First-principles data

| crystal | system | method | remark | ¹⁷O C_Q [MHz] |
|---|---|---|---|---|
| low-density a-InGaZnO<sub>4</sub> (ρ = 4.75 g/cm³) | O atom (bonded to 1 In, 1 Ga and 1 Zn; 3.05 Å from the defect) at an O vacancy holding one H (charge -1; as H on metal; the missing O was bonded to 2 In, 1 Ga and 1 Zn; nearest metals Ga at 1.7 Å, Zn at 2.6 Å, In at 2.6 Å, In at 3.0 Å and Zn at 3.4 Å) | HSE06 on r2SCAN geometries | such values missed their lab check; a learned potential made the glass; it may ionize in a larger cell; metals trap two of the electrons, and in HSE06 such forms are almost never as stable as charge +1; includes a lasting rearrangement of the glass | 4.49 |